{"compound": "Ga–O cleavage of [Ga(OH)3-OSi(OH)3]⁻(aq) by HF2⁻(aq) (Ga silicate cluster model)", "system": "plus 3 explicit H2O, etchant conc. 1 M, route beginning with attachment of the incoming group to the metal", "method": "ωB97M-V/C-PCM//B3LYP-D4", "remark": "this method missed its lab check; continuum solvation is poor at so high a charge; includes the metal's uptake of water; the metal may hold too few waters; forms with a further bridge, which can be much lower, were left out", "ΔG(TS3, Ga–O cleavage) vs. separated reactants at 25 °C [kJ mol⁻¹]": 25.6}
{"compound": "reduced-density amorphous InGaZnO4 (ρ = 5.53 g cm⁻³)", "system": "Zn atom (neighbours O at 1.87 and 1.98 Å; H at 1.59 Å; nearest metal Zn at 2.64 Å; 1.59 Å from the defect) at an O vacancy holding one H (charge -1; as H on metal; the missing O was bonded to 1 Ga and 2 Zn; nearest metals Zn at 1.2 Å, Zn at 1.8 Å, Ga at 1.9 Å, Zn at 3.3 Å and Ga at 3.8 Å)", "method": "r2SCAN", "remark": "not checked against measurements; a learned potential made the glass; it may ionize in a larger cell; metals trap two of the electrons, and in HSE06 such forms are almost never as stable as charge +1; without the cell's charged background, about 0.2 eV higher per unit of positive charge; with the core hole its sign may differ", "initial-state chemical shift of the Zn 1s binding energy from its mean in the defect-free film [eV]": 0.77, "change in the atom's initial-state Zn 1s binding energy on introducing the defect [eV]": 0.69}
{"compound": "Hf", "space_group": "P63/mmc", "system": "dissolved Pd", "method": "RPBE on r2SCAN geometries", "remark": "the same calculation in r2SCAN missed its lab check on differences between solutes", "equilibrium activation energy for diffusion by the vacancy mechanism, relative to its most stable site [eV]": 2.81}
{"compound": "fluorine-modified reconstructed m-HfO2(001), with O replaced by 2 F (2.8 per 100 Å²)", "system": "recoil ejection of Hf from the surface, kick along the outward normal to the Hf atom, which has 4 Hf-O and 2 Hf-F bonds to the surface and lies 1.21 Å below the highest atom, 1.06 nm² cell at 0 K, one trajectory after a recoil of 17.24 eV, the departing fragment being the kicked atoms with any ligands that hung on them, less any that have broken away", "method": "r2SCAN molecular dynamics", "maximum backward pull on the departing fragment [eV/Å]": 6.82, "upward displacement of the departing fragment at the peak retarding force [Å]": 0.58}
{"compound": "ScAl", "space_group": "Pm-3m", "system": "Ni impurity, rich limits from the elemental reference phases or the onset of spontaneous vacancy formation, neglecting secondary compound phases", "method": "optB86b-vdW on r2SCAN geometries", "remark": "the same calculation in r2SCAN missed its lab check; this route is in doubt", "Q (V_Al mechanism, equilibrium, Sc-rich, from the most stable site) [eV]": 2.55, "equilibrium Ea for Al-vacancy-assisted diffusion from the ground-state site, Al-rich [eV]": 4.36}
{"compound": "HfZrO4", "space_group": "Pc", "system": "Au on Hf's site, polar orthorhombic phase, Hf and Zr in alternate (001) planes, charge 0, spin 1/2, about C1 symmetry, nucleus: Hf with 7 O at 2.05 to 2.25 Å, 4.56 Å from the atom with the most spin", "method": "DD-PBE0 on HSE06 geometries", "remark": "hardly checked against measurements for such a metal; the isotropic part lacks core polarization", "isotropic hyperfine coupling constant of ¹⁷⁷Hf [MHz]": -2.12, "axial part (A∥ − A_iso)/2 of the ¹⁷⁷Hf hyperfine tensor [MHz]": 0.41}
{"compound": "the gas-phase oxidative addition Rh(hfac)(CO)2 + SiH2Cl2 → RhH(SiHCl2)(hfac)(CO)2", "system": "hfac: hexafluoroacetylacetonate", "method": "transition-state theory with Eckart tunneling on PBE0-D3(BJ)//ωB97X-D3(BJ)", "remark": "the same calculation in ωB97M-V missed its lab check on rates; may be far slower at low pressure", "base-10 logarithm of the limiting high-pressure rate constant k∞ in cm³ molecule⁻¹ s⁻¹ at 100 °C": -21.6, "base-10 logarithm of the limiting high-pressure rate constant k∞ in cm³ molecule⁻¹ s⁻¹ at 200 °C": -20.3, "base-10 logarithm of the limiting high-pressure rate constant k∞ in cm³ molecule⁻¹ s⁻¹ at 300 °C": -19.4, "base-10 logarithm of the limiting high-pressure rate constant k∞ in cm³ molecule⁻¹ s⁻¹ at 400 °C": -18.8}
{"compound": "the reactant complex of the gas-phase ligand exchange Ni(acac)2 + AlH(CH3)2 → NiH(acac) + Al(acac)(CH3)2", "system": "triplet; acac: acetylacetonate", "method": "ωB97M-V//ωB97X-D3(BJ)", "remark": "not checked against measurements; a ground state's spin is unsure", "H(298 K) − ΣH(free reactants, 298 K) [kJ mol⁻¹]": -121.0}
{"compound": "non-centrosymmetric orthorhombic Pca21 ZrO2 with Se on 6.25% of the anion positions", "system": "stress-free conditions, Zr32O60Se4 computational cell, 32 formula units reversing polarization by the lowest-barrier unconstrained path located", "method": "LDA", "remark": "not checked against measurements", "energy barrier to polarisation reversal, ΔEb [meV per formula unit]": 25.2}
{"compound": "reaction Si3H8* → SiH3SiH2SiH2* + H* on Si-terminated IrSi(011) (axes b < a < c) precovered with 2.5 CH2CHCH2 per nm²", "system": "supercell area of 1.57 nm²", "method": "rev-vdW-DF2", "remark": "this method missed its lab check on clean surfaces' barriers; the saddle has no imaginary mode on a rigid slab; the layer rearranges into a higher form than its reference, and a lower one may exist; any barrier to entering the layer is left out; the saddle is mainly another motion than the bond's breaking", "ETS − E(gas-phase reactant) [eV]": 0.09}
{"compound": "amorphous In-Ga-O with In:Ga = 1:1", "system": "Ga atom (bonded to 5 O; 3.17 Å from the defect) at interstitial H (charge -1; as H on metal; nearest metals Ga at 1.5 Å, In at 2.3 Å, Ga at 3.2 Å, In at 3.3 Å and Ga at 3.3 Å)", "method": "r2SCAN", "remark": "not checked against measurements; a learned potential made the glass; usually not the lowest form at this charge; without the cell's charged background, about 0.2 eV higher per unit of positive charge; with the core hole its sign may differ", "initial-state chemical shift of the Ga 1s binding energy from its mean in the defect-free film [eV]": 0.27, "change in the atom's initial-state Ga 1s binding energy on introducing the defect [eV]": -0.17}
{"compound": "Ti2AlC", "space_group": "P6_3/mmc", "system": "magnesium dopant on a titanium site", "method": "r2SCAN", "remark": "not checked against measurements", "heat of solution of magnesium (references: bulk Mg and bulk Ti) [eV]": 2.51}
{"compound": "one excess W atom in amorphous carbon hydrogenated to 36 at.% H", "system": "total cell charge 0, mean over cells of the lowest-energy site", "method": "r2SCAN", "remark": "the glass is a bond-switching model; an electronic state is unsure", "QB(W) [e]": 1.50, "spin moment of the whole cell (N↑ − N↓) [Bohr magnetons]": 0.0}
{"compound": "amorphous indium gallium zinc oxide with an atomic ratio of In:Ga:Zn = 3:2:1", "system": "O atom (bonded to 2 In and 2 Ga; 3.09 Å from the defect) at an O vacancy (charge +2; the missing O was bonded to 1 In, 1 Ga and 1 Zn; nearest metals Ga at 2.1 Å, Zn at 2.1 Å, In at 2.2 Å, Ga at 3.1 Å and Ga at 3.3 Å)", "method": "r2SCAN", "remark": "such values missed their lab check; a learned potential made the glass", "¹⁷O quadrupolar coupling constant C_Q [MHz]": 2.39, "EFG asymmetry parameter η": 0.59}
{"compound": "sapphire (alumina)", "system": "complex of a carbon dopant on an aluminum site and a magnesium dopant on an aluminum site, charge -1, spin 1/2, about C1 symmetry, nucleus: C with 3 O at 1.37 to 1.41 Å, part of the defect and with the most spin", "method": "r2SCAN on HSE06 geometries", "remark": "in a test radical the isotropic part was over 25% off the all-electron value", "carbon-13 contact hyperfine coupling [MHz]": 586, "dipolar ¹³C hyperfine coupling constant T (A∥ = a_iso + 2T) [MHz]": 85.2}
{"compound": "MoPt2-type WPt2", "method": "RPBE", "a [Å]": 2.8081, "unit-cell parameter b [Å]": 3.9936, "lattice parameter c [Å]": 8.3959}
{"compound": "a parallel bilayer of GaSe-type AlS on PtS2 in AbC BccB stacking", "system": "sites lettered from the bottom, anions in capitals, strained to a common lattice", "method": "HSE06-D3(BJ) on r2SCAN+rVV10 geometries", "remark": "not checked against measurements", "potential step ΔV (upper minus lower vacuum) [mV]": 70.1}
{"compound": "bixbyite indium oxide", "system": "complex of an aluminum dopant on an indium site and a nitrogen dopant on an oxygen site, charge 0, C1 symmetry, local vibrational mode: the highest of 3", "method": "PBEsol at r2SCAN's lattice", "remark": "its lab check passed, but had no case like this; may lie within the host's longitudinal optical band", "harmonic vibrational wavenumber [1/cm]": 614}
{"compound": "H3PO4-aided aqueous reaction of water with the SiCN model cluster SiF3-N(CH3)SiH3 that breaks the Si–N bond", "system": "with 3 extra explicit water molecules and 1 M etchant, via an associative route other than the lowest route identified", "method": "r2SCAN-D4/SMD//B3LYP-D4", "remark": "this method missed its lab check; rough, as a constrained structure stands in for a saddle; ωB97M-V's Si-N barriers are far below those from measured etch rates", "Δ‡G at 25 °C (greatest increase from the reactants or any preceding local minimum) [kJ mol⁻¹]": 48.5}
{"compound": "bare Mo(110)", "system": "band of the bend of CH bonded to two C and three Mo (mixed with the C-C stretch of C bonded to three C and Mo; the 4th highest in wavenumber of 4 such; one mode per cell) at the reacting site after the step Pt(MeCp)Me3 → Pt(MeCp)Me2* + Me*, 1.1 nm² cell", "method": "rev-vdW-DF2", "remark": "not checked against measurements; other bonds also changed, which the equation doesn't show; the product may have lower forms", "IIR per cell (E ⊥ surface) [km/mol]": 0.2}
{"compound": "Li interstitial in a-Ru70Ta30", "system": "atom relaxed after insertion at the largest voids, unweighted mean over sites", "method": "PBEsol on r2SCAN geometries", "remark": "not checked against measurements; a learned potential made the glass", "solution energy relative to bulk Li [eV]": 0.46, "E_sol(TS) of the lowest-barrier hop, ref. bulk Li [eV]": 1.67}
{"compound": "GaN(0001) with three F for every four top Ga atoms, after adsorption of 1.0 HF per nm²", "system": "1.05 nm² supercell", "method": "HSE06//r2SCAN+rVV10", "remark": "the polar slab has an unscreened field", "highest occupied energy level in the top half of the slab with respect to vacuum [eV]": -8.32, "lowest unoccupied state in the upper half of the slab, referenced to the vacuum level [eV]": -4.32}
{"compound": "AlN (aluminum nitride)", "space_group": "P6_3mc", "system": "cleavage along a (10-10) plane doped with Si at N sites, WZ phase, Si coverage of the plane 1.62 nm⁻² = 1 per 4 primitive surface cells, cell charge q = 0, interlayer distance at the cut 1.79 Å, both surfaces Al–N terminated", "method": "r2SCAN", "maximum local magnetic moment at a rigid opening of 0.25 Å [Bohr magnetons]": 0.23, "maximum local magnetic moment at a rigid opening of 0.45 Å [Bohr magnetons]": 0.23, "maximum local magnetic moment at a rigid opening of 0.65 Å [Bohr magnetons]": 0.24, "maximum local magnetic moment at a rigid opening of 0.9 Å [Bohr magnetons]": 0.24, "maximum local magnetic moment at a rigid opening of 1.4 Å [Bohr magnetons]": 0.24, "maximum local magnetic moment at a rigid opening of 2.2 Å [Bohr magnetons]": 0.27}
{"compound": "Co2Si", "space_group": "Pnma", "system": "randomly placed Si atoms on Co sites, 6.2 per 100 lattice sites, or 9% of the Co sites, begun with parallel moments, atoms at rest, averaged over directions, two spin channels in parallel", "method": "PBEsol + Kubo-Greenwood", "remark": "may be somewhat high, as the method gives the perfect crystal a resistivity too; spin mixing could raise it; the host has few or slow carriers, so it may be off severalfold; any ferromagnetism of this host is weak, and may not be real", "residual electrical resistivity [μΩ cm]": 185, "residual resistivity per unit defect concentration [μΩ cm per % of sites]": 30}
{"compound": "Ge(111) with a monolayer of H in on-top sites (one per top-layer Ge)", "system": "recoil ejection of Ge from the surface, out-of-plane outward kick to Ge, surface bonds 4 Ge-Ge, 2.34 Å below the highest atom, 1.25 nm² cell, T 0 K", "method": "r2SCAN", "remark": "this method missed its lab check on differences between elements' cohesive energies", "rigid dissociation energy for loss of neutral Ge (no atoms relaxed) [eV]": 7.73}
{"compound": "α-cristobalite SiO2(101) with 4.9 single silanols per nm²", "system": "adsorbed product of the step O-AlMe(OiPr)* → O-AlHMe* + Me2C=O (earlier: AlMe2(OiPr) monomer binds at O-H and loses Me as CH4), coverage 0.61 per nm²", "method": "r2SCAN on r2SCAN+rVV10 geometries", "remark": "the product may have lower forms", "change in the vacuum energy level from the adsorbate-free to the adsorbate-covered surface [eV]": 0.06}
{"compound": "amorphous indium gallium zinc oxide with an atomic ratio of In:Ga:Zn = 1:3:6", "system": "O atom (bonded to 1 In and 3 Zn at 1.93 to 2.12 Å), quenched, defect-free, sample ID 7", "method": "LAK on r2SCAN geometries", "remark": "such values missed their lab check; a learned potential made the glass", "¹⁷O quadrupolar coupling constant C_Q [MHz]": 0.82}
{"compound": "argon at the coincidence-lattice interface between the (001) faces of Mo and TiN", "system": "Mo-site substitutional solute 1.0 Å off the interface plane, 1 solute per 0.79 nm², 8:9 surface-cell ratio, 45° in-plane rotation, TiN under -0.7% and -0.7% strain", "method": "r2SCAN", "remark": "not checked against measurements; an idealized interface, with no sites tried inside the TiN", "dopant or impurity segregation energy, bulk Mo substitutional site as zero (negative if trapped) [eV]": -4.03}
{"compound": "carbon dangling bond (three silicon neighbors) with added fluorine near the interface between SiO2 and the polar faces of 4H-SiC (model 3)", "system": "distance from interface 2 0.9 Å, within 4H-SiC, (000-1) C-face in contact with SiO2", "method": "HISS", "remark": "one site in one model; the site was built around H, so may be tight; a lower structure may be missing; not checked against measurements", "passivation energy E_pass vs. F2 molecules at EF = Ev + Eg/2 of 4H-SiC (exothermic if negative) [eV]": -2.77, "passivation energy ΔE_pass with HF as precursor and 1/2 H2 as by-product (negative = exothermic), EF at midgap of 4H-SiC [eV]": 0.27}
{"compound": "gaseous BrF3", "system": "name: bromine trifluoride", "method": "G0W0@ωB97X-D3(BJ)//ωB97X-D3(BJ)", "remark": "not checked against measurements", "BE of occupied level 9 (levels counted from the highest, degeneracies grouped) [eV]": 27.4, "BE of occupied level 10 (levels counted from the highest, degeneracies grouped) [eV]": 36.7, "BE of occupied level 11 (levels counted from the highest, degeneracies grouped) [eV]": 39.3}
{"compound": "diffusion of the interstitial F along the coincidence interface of Al3Sc(111) with O-terminated α-quartz SiO2(0001)", "system": "commensurate 3:4 interface supercell, rotated 30°, SiO2 strained 1.7%/1.7%", "method": "r2SCAN", "remark": "this method missed its lab check; an idealized interface; a lower structure may exist", "migration energy along [10-1] [eV]": 2.09, "migration energy along [-12-1] [eV]": 2.09, "migration barrier along the easiest direction, referenced to bulk [eV]": 1.50, "migration barrier in the easiest direction minus the bulk's, plus the segregation energy [eV]": -2.12}
{"compound": "the gas-phase ion-pair formation e⁻ + PdMe2(PMe3) → PdMe2⁻ + PMe3⁺ + e⁻", "method": "ωB97M-V//ωB97X-D3(BJ)", "remark": "not checked against measurements", "minimum energy thermochemically required for the reaction at 0 K [eV]": 8.19}